Calculated properties

[DFT (r2SCAN)] LuPdGa2 (space group Cmcm, no. 63): ΔH_f = -0.82 eV atom⁻¹
[r²SCAN+rVV10] Tl2InPaCl8 (space group P2/m, no. 10): ΔH_f = -1.61 eV atom⁻¹
[DFT (r2SCAN)] Ti2Ir5Pt (space group Pbam, no. 55): ΔH_f = -0.82 eV atom⁻¹
[DFT (r2SCAN)] ScTiB4 (space group Immm): ΔH_f = -0.99 eV atom⁻¹
[DFT (r2SCAN)] Pd5PtSn2 (space group Pbam, no. 55): ΔH_f = -0.49 eV atom⁻¹
[r²SCAN+rVV10] Sb2Se2BrCl (space group P3m1, no. 156): ΔH_f = -0.53 eV atom⁻¹
[DFT (r2SCAN)] Y4RhGa3 (space group Pmm2): ΔH_f = -0.75 eV atom⁻¹
[r²SCAN+rVV10] Rb2La2USe6 (space group C2/m, no. 12): ΔH_f = -1.91 eV atom⁻¹
[DFT (r2SCAN)] Mn3Au5 (space group P4/mmm): ΔH_f = -0.31 eV atom⁻¹
[r²SCAN+rVV10] Mg6SnBi2 (space group Immm, no. 71): ΔH_f = -0.14 eV atom⁻¹
[DFT (r2SCAN)] Cr2NiRh (space group P4/mmm, no. 123): ΔH_f = -0.07 eV atom⁻¹
[r²SCAN+rVV10] C14H12B2O4 (space group P21/c, no. 14): ΔH_f = -0.38 eV atom⁻¹
[DFT (r2SCAN)] La3Pt5Zn6 (space group Pmmn): ΔH_f = -0.86 eV atom⁻¹
[r²SCAN+rVV10] HgGe2Br4 (space group Cm, no. 8): ΔH_f = -0.40 eV atom⁻¹
[DFT (r2SCAN)] Ta2Ru3Sn2 (space group R3m): ΔH_f = -0.39 eV atom⁻¹
[r²SCAN+rVV10] RbKTiCl6 (space group P312): ΔH_f = -2.08 eV atom⁻¹
[r²SCAN+U+rVV10] FeSb2O3Br2 (space group P-1, no. 2): ΔH_f = -1.29 eV atom⁻¹
[DFT (r2SCAN)] Cu3Sn (space group Pm-3m, no. 221): ΔH_f = 0.07 eV atom⁻¹ [measured: Cu3Sn (ε): formation enthalpy = -30 kJ/mol]
[DFT (r2SCAN)] Sc3Ni6P5 (space group Pmmn, no. 59): ΔH_f = -1.03 eV atom⁻¹
[r²SCAN+rVV10] C14H4S12 (space group P-1, no. 2): ΔH_f = 0.32 eV atom⁻¹
[r²SCAN+U] SrCuZn(PO4)2 (space group P-1, no. 2): ΔH_f = -2.43 eV atom⁻¹
[DFT (r2SCAN)] MgRhGe (space group Pnma, no. 62): ΔH_f = -0.60 eV atom⁻¹
[DFT (r2SCAN)] La2Ir4SnSb3 (space group P-4m2): ΔH_f = -0.74 eV atom⁻¹
[DFT (r2SCAN)] Rb2Li2PdO4 (space group C2/m): ΔH_f = -1.38 eV atom⁻¹
[DFT (r2SCAN)] RbAc(SO4)2 (space group P-1): ΔH_f = -2.31 eV atom⁻¹
[DFT (r2SCAN)] MgHf2Zr3 (space group P4/mmm, no. 123): ΔH_f = 0.03 eV atom⁻¹
[r²SCAN+rVV10] C3H6KO7P (space group P212121, no. 19): ΔH_f = -1.23 eV atom⁻¹
[r²SCAN+rVV10] C8H12FeK2N12 (space group R-3, no. 148): ΔH_f = -0.23 eV atom⁻¹
[DFT (r2SCAN)] Sc2Te2S2O13 (space group P-1, no. 2): ΔH_f = -2.03 eV atom⁻¹
[r²SCAN+rVV10] In2HfS3 (space group P21/m, no. 11): ΔH_f = -1.11 eV atom⁻¹
[DFT (r2SCAN)] Pt8Cu2In (space group C2/m, no. 12): ΔH_f = -0.20 eV atom⁻¹
[r²SCAN+rVV10] CaGeBi (space group Cmcm, no. 63): ΔH_f = -0.49 eV atom⁻¹